DFT results

compound, space group, method, modulus of rigidity (G) [GPa], modulus of elasticity [GPa]
LuV2Ga4, I4/mmm, r2SCAN, 84.6, 208
Ti3BC, R-3m, r2SCAN, 82, 210
Li2TiO3, C2/c, r2SCAN, 98.3, 237
BaRuSi, P4/nmm, r2SCAN, 17, 40